1. β-Si3N4(0001) with 6.0 Si-H and 6.0 NH per nm², reaction N-H* + Hf(NMe2)4 → N-Hf(NMe2)3* + HNMe2 (Hf(NMe2)4 = tetrakis(dimethylamido)hafnium), 1.50 nm² cell: ωB97M-V//r2SCAN+rVV10 (remark: r2SCAN+rVV10 missed its lab check on barriers) activation barrier (from the adsorbed state) 0.90 eV, transition-state energy (relative to the separated reactants) -0.13 eV
2. alpha-cristobalite SiO2(101) with 4.9 surface hydroxyls per nm² present as single silanols, reaction O-H* + Ru(PhEt)(Et-chd) → O-Ru(PhEt)(Et-chd·H)* (Ru(PhEt)(Et-chd) = (1-ethyl-1,4-cyclohexadiene)(ethylbenzene)ruthenium), supercell area of 1.63 nm²: r2SCAN+rVV10 (remark: this method missed its lab check on barriers; a lower path may exist) activation barrier (from the adsorbed state) 0.98 eV, transition-state energy (relative to the separated reactants) -0.03 eV
3. TiN(111), with a full layer of O in the places of the next N, and H on one O in three, carrying the product of O-H* + Ru(EtCp)2 → O-Ru(EtCp)* + EtCpH, reaction Ru(EtCp)* + H2 → RuH(EtCp)* + H* (with that H on an atom that held the fragment), supercell area of 0.93 nm²: RPBE//r2SCAN+rVV10 (remark: not checked against measurements; the precursor's own reaction is doubtful; the reference surface relaxed to a lower form) activation barrier (from the adsorbed state) 0.63 eV, transition-state energy (relative to the separated reactants) 0.63 eV, reaction energy (from the separated reactants to the adsorbed products) 0.52 eV
4. a-HfO2 with a surface OH coverage of 6.7 per nm², reaction O-H* + CoCp(CO)2 → O-Co(CO)2* + CpH (CoCp(CO)2 = dicarbonyl(cyclopentadienyl)cobalt), supercell area of 1.19 nm²: r2SCAN+rVV10 (remark: this method missed its lab check on barriers; one patch of a glass that a learned potential made; other bonds change too; the saddle may be that of another motion) activation barrier (from the adsorbed state) 2.00 eV, transition-state energy (relative to the separated reactants) 0.99 eV
5. Si(100)-2×1 fully covered by H–Si–Si–OH dimers with the same orientation along the row, reaction Si-H* + MoCl5 → Si-Cl* + MoHCl4, supercell area of 1.18 nm²: r2SCAN+rVV10 (remark: this method missed its lab check on barriers; a lower path may exist; a lower, reacted state exists; includes a surface proton's move) activation barrier (from the adsorbed state) 1.25 eV
6. bare Cu(111) slab, reaction C4H9S* + H2O → Et2S + OH* at a full inhibitor layer of diethyl sulfide (bound by Et2S → C4H9S* + ½ H2; 2.7 per nm²), supercell area of 1.48 nm²: RPBE//r2SCAN+rVV10 (remark: r2SCAN+rVV10 missed its lab check on layers' densities and losses) activation barrier (from the adsorbed state) 0.73 eV, transition-state energy (relative to the separated reactants) 0.75 eV, reaction energy (from the separated reactants to the adsorbed products) -0.41 eV, reaction energy (from the separated reactants to the separated products) -1.09 eV, desorption energy of the gaseous product -0.67 eV
7. a-MoO3 surface (4.1 OH nm⁻²) representing the native oxide of molybdenum, reaction O-[C4H12NSi]* + MoCl5 → O-MoCl4* + [C4H12NSi]Cl at a full inhibitor layer of bis(dimethylamino)dimethylsilane (bound by SiMe2(NMe2)2 + H* → SiC4H12N* + C2H7N; 2.0 per nm²), supercell area of 1.46 nm²: rev-vdW-DF2//r2SCAN+rVV10 (remark: not checked against measurements; a structure isn't fully relaxed; one patch of a glass that a learned potential made) activation barrier (from the adsorbed state) 0.83 eV
8. Cl-terminated Si0.5Ge0.5(100)-(2×1) (one Cl per dimer atom), reaction Cl* + SiH3Cl → H* + SiH2Cl2, supercell area of 1.22 nm²: optB88-vdW//r2SCAN+rVV10 (remark: r2SCAN+rVV10 missed its lab check on barriers; one random arrangement of the alloy) activation barrier (from the adsorbed state) 1.37 eV, transition-state energy (relative to the separated reactants) 1.10 eV